DFT results

[r²SCAN-L] tetragonal AlZrHf2 (P4/mmm), Pb-for-Al substitution, site fraction 1/8: density of states within about 0.4 eV of the Fermi energy = 0.882 states/eV per atom
[r²SCAN+SOC] CaPd2GaGe (P4/nmm): density of states within about 0.4 eV of the Fermi energy = 0.502 states/eV per atom